HfTiC₂ in P4/mmm, #123 | GGA-PBEsol (remark: without LO-TO splitting) | highest phonon wavenumber at q = 0 (without LO–TO splitting): 650 cm^-1
Ge₃Si in P-4m2, #115, under uniaxial strain of +2% in the [001] direction | GFN1-xTB (tight binding) (remark: without LO-TO splitting) | highest phonon wavenumber at q = 0 (without LO–TO splitting): 314 cm^-1
SnHgZnTe₃ in P3m1, #156 | PET-OMAD-S (machine-learned potential) (remark: without LO-TO splitting) | highest phonon wavenumber at q = 0 (without LO–TO splitting): 174 cm^-1
MoReC₂Te₂ in P2/m, #10 | SevenNet-l3i5 (machine-learned potential) (remark: doubtful: it relaxed to a cell whose proportions differ from the given one's by over 8%; without LO-TO splitting) | highest phonon wavenumber at q = 0 (without LO–TO splitting): 857 cm^-1